[optB86b-vdW] Li2MgHgSb2 [I-42d]: theoretical density = 5.42 g/cc
[r2SCAN+D4] HgAsO₃ [P3̄1m, trigonal]: theoretical density = 6.89 g/cc, formation energy ΔE_cp relative to the most competing phases = -16 meV atom⁻¹
[r²SCAN] lithium peroxide [Immm, orthorhombic]: theoretical density = 2.33 g/cc, atomization energy per atom = 3.70 eV atom⁻¹ [measured: Li2O2 (P63/mmc): density = 2.3 g/cm³]
[r2SCAN+rVV10] CaCd₂Sb₂ [P3̄m1, trigonal]: theoretical density = 5.94 g/cc, formation energy ΔE_cp relative to the most competing phases = -56 meV atom⁻¹, atomization energy per atom = 2.67 eV atom⁻¹